At the r²SCAN level, Au4Pd3Y (space group C2/m) shows a mean density of states in a window of roughly ±0.4 eV centred on EF of 0.459 states/eV per atom.
According to GGA-PBEsol, the Ge_Si^0 defect (next to 3 Ge, 2 Si, 2 V and 3 W) in GeSi3VW (space group Amm2) (36-site supercell) has a mean density of states in a window of roughly ±0.4 eV centred on EF of 0.330 states/eV per atom.